Calculated properties

Formula & Symmetry & Case & Method & Remark & Formation energy [eV/atom] \\
\hline
Sc$_5$Pd$_4$Zn & P4/mmm, #123 & - & BEEF-vdW & doubtful: it includes the strain energy of another functional's geometry & -0.8 \\
SrAgCuGe$_2$ & I$\bar{4}$m2, #119 & - & HSE & - & -0.3 \\
Nb$_3$Mo$_2$CrC$_2$N$_4$ & Cm, #8 & - & PET-OMat-S (machine-learned potential) & - & -0.5 \\
Pt$_4$Al$_5$In & Cm, #8 & - & HSE & - & -1.1 \\
Y$_3$Au$_5$ & P$\bar{6}$2m, #189 & - & HSE & doubtful: it includes the strain energy of another functional's geometry & -0.8 \\
YTiPd$_6$ & Pmm2, #25 & - & r²SCAN & - & -0.7 \\
Mg$_4$In$_3$ & P6$_3$/m, #176 & - & r²SCAN & - & -0.1 \\
Mg$_2$TiAu$_3$ & P4/mmm, #123 & - & vdW-DF-C09 & doubtful: it includes the strain energy of another functional's geometry & -0.5 \\
KAsSeO$_6$ & P312, #149 & - & GGA-PBEsol & - & -1.2 \\
ZrMn$_2$P$_2$ & I4/mmm, #139 & - & MACE-MPA-0 (machine-learned potential) & doubtful: it relaxed to a cell whose proportions differ from the given one's by over 8% & -0.9 \\
ScCuGe & P-62m & - & r²SCAN & - & -0.7 \\
MgHf$_2$Zr & P4mm, #99 & - & PET-OMAD-S (machine-learned potential) & - & 0.0 \\
WMo$_2$SSe$_5$ & Cm, #8 & 2D sheet, 1 layer & r2SCAN+D3(BJ) & - & -0.7 \\
TaNb3As2P2 & Cm & - & GGA-PBEsol & - & -0.9 \\
CaZnO$_2$ & Pmmn, #59 & - & WC & - & -2.3 \\
Pt$_2$In$_3$ & P$\bar{3}$m1, #164 & - & MACE-MPA-0 (machine-learned potential) & - & -0.5 \\
TiRh$_2$Si & I4/mmm, #139 & - & HSE & doubtful: it includes the strain energy of another functional's geometry & -1.1 \\
Mo$_2$ReSSe$_5$ & Cm, #8 & 2D sheet, 1 layer & PET-OMat-S (machine-learned potential) & doubtful: it includes the strain energy of another functional's geometry & -0.6 \\
Y$_2$GaTe & R$\bar{3}$m, #166 & - & r²SCAN & - & -1.1 \\
VPd2Zn & P4/mmm & - & HSE & doubtful: it includes the strain energy of another functional's geometry & -0.4 \\
Fe$_5$Si & P4/mmm, #123 & - & HSE & doubtful: it includes the strain energy of another functional's geometry & -0.1 \\
Ti$_5$Mn$_4$Fe & P4/mmm, #123 & - & r²SCAN & doubtful & -0.2 \\
In$_2$Ga$_6$AsP$_3$Sb$_4$ & Fmm2, #42 & - & GGA-PBEsol & - & -0.2 \\
TiV$_5$Pd$_3$ & Fmm2, #42 & - & r²SCAN & - & -0.1 \\